Simulation summary

SiMe3Cl adsorbed on Si(100)-(2×1), with one Cl on each dimer atom (coverage 0.85 per nm², intact) was studied in HSE06-D3//r2SCAN+rVV10 (remark: not checked against measurements), where its adsorption energy, negative when adsorption is favourable equals -0.36 eV.
RhCl₃ on Al/Rh-terminated RhAl(110) was studied in RPBE//rev-vdW-DF2 (remark: the same calculation in rev-vdW-DF2 missed its lab check; some starts fell apart, so it may be short-lived), where its surface binding energy of the adsorbate, E_b (negative if bound) equals -3.01 eV and its formation energy w.r.t. Rh(s) + HCl(g) + H₂(g) equals -0.79 eV.
Within r2SCAN+rVV10, Ga(CH3)3/In₀.₅Ga₀.₅As(110) (clean surface) (molecular adsorption, coverage 0.69 nm⁻²) (remark: this method missed its lab check; the alloy is an ordered stand-in; at best metastable, as a reacted form is lower in r2SCAN+rVV10) is found to have an adsorption energy, negative when adsorption is favourable of -1.06 eV.
F adatom on Rh(111) precovered with 4.0 I atoms per nm² (1.01 nm² surface supercell) was studied in optB88-vdW//rev-vdW-DF2 (remark: the same calculation in rev-vdW-DF2 missed its lab check on clean surfaces), where its surface binding energy of the adsorbate, E_b (negative if bound) equals -3.79 eV and its change in adsorbate binding energy from the clean surface (positive = weakened, negative = strengthened) equals -0.05 eV.
EtOH adsorbed on Co(0001), with a full layer of H in fcc hollows (molecular adsorption, coverage 1.19 nm⁻²) was studied in vdW-DF2 (remark: not checked against measurements), where its adsorption energy, negative when adsorption is favourable equals -0.29 eV.
Within r2SCAN+rVV10//rev-vdW-DF2, CH₃Cl adsorbed on the Si-terminated (101̄1) surface of hexagonal MoSi₂ (remark: the same calculation in rev-vdW-DF2 missed its lab check) is found to have a surface binding energy of the adsorbate, E_b (negative if bound) of -0.37 eV and a formation energy relative to CH₄(g), HCl(g) and H₂(g) of 0.58 eV.
Within rev-vdW-DF2, SiHF₃ on the silicon-terminated PtSi(011) surface, Miller index referred to axes b < a < c (remark: this method missed its lab check) is found to have a surface binding energy of the adsorbate, E_b (negative if bound) of -0.22 eV and a formation energy relative to HF(g), SiH₄(g) and H₂(g) of -4.13 eV.
Within RPA+rSE@PBEsol//r2SCAN+rVV10, H₂O on an a-HfO₂ slab with a surface density of 6.7 F per nm² (molecular adsorption, coverage 0.84 nm⁻²) (remark: not checked against measurements; one small patch, and a learned potential made the glass; the surface is metastable, as it has a lower form; a bond of the surface opens) is found to have an adsorption energy, negative when adsorption is favourable of -1.26 eV.
Within rev-vdW-DF2//r2SCAN+rVV10, aniline adsorbed on 4H-SiC(0001), with one OH on each top Si atom (molecular adsorption, coverage 1.02 nm⁻²) (remark: not checked against measurements; an idealized termination) is found to have an adsorption energy, negative when adsorption is favourable of -0.56 eV.
aniline adsorbed on bare Si0.5Ge0.5(100), with buckled dimers (p(2×2)) (coverage 0.82 per nm², intact) was studied in HSE06-D3//r2SCAN+rVV10 (remark: the same calculation in r2SCAN+rVV10 missed its lab check; one random arrangement of the alloy), where its adsorption energy, negative when adsorption is favourable equals -1.70 eV.
Within RPBE-D3//r2SCAN+rVV10, Hf(NEtMe)4 adsorbed on amorphous SiO2 with 4.1 Si-CH3 per nm² (molecular adsorption, coverage 0.69 nm⁻²) (remark: not checked against measurements; one small patch, and a learned potential made the glass) is found to have an adsorption energy, negative when adsorption is favourable of -0.94 eV.
AlMe3 adsorbed on bare α-Al2O3(0001) (coverage 0.73 per nm², intact) was studied in RPA@PBEsol//r2SCAN+rVV10 (remark: not checked against measurements; counts from the monomer, though the vapour can be largely dimers; at best metastable, as a reacted form is lower in r2SCAN+rVV10), where its adsorption energy, negative when adsorption is favourable equals -3.43 eV.
HfCl4 adsorbed on bare TaC(100) (coverage 0.78 per nm², intact) was studied in vdW-DF2 (remark: the same calculation in r2SCAN+rVV10 missed its lab check), where its adsorption energy, negative when adsorption is favourable equals -2.71 eV.
Within RPBE-D3//r2SCAN+rVV10, Ti(NMe2)4 adsorbed on bare AlN(10-10) (coverage 0.59 per nm², intact) (remark: not checked against measurements; partly dissociated, with a bond stretched by over 18%) is found to have an adsorption energy, negative when adsorption is favourable of -4.44 eV.
Within rev-vdW-DF2, SiH₂Cl₂ on Si-terminated CoSi₂(111) with 6.3 preadsorbed CH₂CHCH₂ per nm² (1.12 nm² surface supercell) (remark: this method missed its lab check on clean surfaces; the surface itself rearranges; the search may have missed a lower arrangement of the layer) is found to have a surface binding energy of the adsorbate, E_b (negative if bound) of -0.42 eV and a change in adsorbate binding energy from the clean surface (positive = weakened, negative = strengthened) of -0.07 eV.
Within rev-vdW-DF2//r2SCAN+rVV10, Ru(acac)3 adsorbed on β-Si3N4(0001) with 6.0 F and 6.0 NH per nm² (molecular adsorption, coverage 0.67 nm⁻²) (remark: not checked against measurements) is found to have an adsorption energy, negative when adsorption is favourable of -0.53 eV.
SiH₂Cl₂ on the TiN(111) surface passivated by a complete layer of NH where the next N layer would be (molecular adsorption, coverage 1.08 nm⁻²) was studied in RPA@PBEsol//r2SCAN+rVV10 (remark: not checked against measurements; an idealized termination), where its adsorption energy, negative when adsorption is favourable equals -0.28 eV.
SiHCl3 adsorbed on bare Ni(111) (coverage 1.20 per nm², intact) was studied in r2SCAN+rVV10 (remark: this method missed its lab check; at best metastable, as a reacted form is lower in r2SCAN+rVV10), where its adsorption energy, negative when adsorption is favourable equals -0.56 eV.
adsorbed C₂H₂ on Sc–Si-terminated ScSi(010) (lattice constants ordered c < a < b) was studied in optB88-vdW//rev-vdW-DF2 (remark: the same calculation in rev-vdW-DF2 missed its lab check; the program warned about an electronic state), where its surface binding energy of the adsorbate, E_b (negative if bound) equals -2.05 eV and its formation energy ΔE_f with respect to gaseous CH₄ and H₂ equals 2.38 eV.
Si2H6 adsorbed on Mo(110) precovered with 6.2 I per nm² (1.12 nm² cell) was studied in r2SCAN+rVV10//rev-vdW-DF2 (remark: the same calculation in rev-vdW-DF2 missed its lab check on clean surfaces; it may split as it lands), where its surface binding energy of the adsorbate, E_b (negative if bound) equals -0.34 eV.
Within ωB97M-V//r2SCAN+rVV10, iPrOH adsorbed on bare amorphous InGaZnO4 (molecular adsorption, coverage 0.86 nm⁻²) (remark: not checked against measurements; one small patch, and a learned potential made the glass) is found to have an adsorption energy, negative when adsorption is favourable of -1.79 eV.
Within rev-vdW-DF2, Ti(OiPr)4 adsorbed on Ru(0001), with a quarter layer of O in hcp hollows (2×2) (coverage 0.57 per nm², intact) (remark: not checked against measurements) is found to have an adsorption energy, negative when adsorption is favourable of -2.08 eV.
H2O adsorbed on fluorinated anatase TiO2(001), with 4.7 terminal F per nm² (molecular adsorption, coverage 0.78 nm⁻²) was studied in ωB97M-V//r2SCAN+rVV10 (remark: not checked against measurements; the real surface's reconstruction is left out), where its adsorption energy, negative when adsorption is favourable equals -0.96 eV.
WF₆ on clean InP(110) (molecular adsorption, coverage 0.68 nm⁻²) was studied in RPBE-D3//r2SCAN+rVV10 (remark: the same calculation in r2SCAN+rVV10 missed its lab check), where its adsorption energy, negative when adsorption is favourable equals -0.44 eV.